Q: What does LDA give for S-site Br (Br_S) in Sc₄NS (C2/m, #12) (1 out of 6)?
A: The density of states N(E) averaged over approximately E_F ± 0.4 eV is 0.713 states/eV per atom.